DFT results

GGA-PBEsol predicts that the band of the O-H stretch of weakly hydrogen-bonded OH bonded to Si (the higher in wavenumber of 2 such; 2 modes per cell) at the reacting site before the step Hf-O-H* + ZrCl4 → Hf-O-ZrCl3* + HCl (earlier: HfCl4 binds at O-H and loses Cl as HCl, then H2O replaces the grafted group's Cl with OH, releasing HCl (three times)) on hydroxylated α-cristobalite SiO2(101) (single silanols, 4.9 OH/nm²) (1.6 nm² cell) (remark: such values missed their lab check in r2SCAN+rVV10) has a harmonic wavenumber (intensity-weighted mean) of 3605 cm-1. r²SCAN+rVV10 predicts that the band of the Si-N stretch of N bonded to two C, Hf and Si (mixed with the symmetric Si-C stretch of CH3 bonded to Si; symmetric N-C stretch of CH3 bonded to N; one mode per cell) at the reacting site after the step SiMe2(NMe2)2 → SiMe2(NMe2)* + NMe2* on bare monoclinic HfO2(-111) (1.3 nm² cell) (remark: such values missed their lab check in r2SCAN+rVV10; the product may have lower forms) has a harmonic wavenumber of 603 cm-1 and a harmonic wavenumber with D in place of H of 540 cm-1.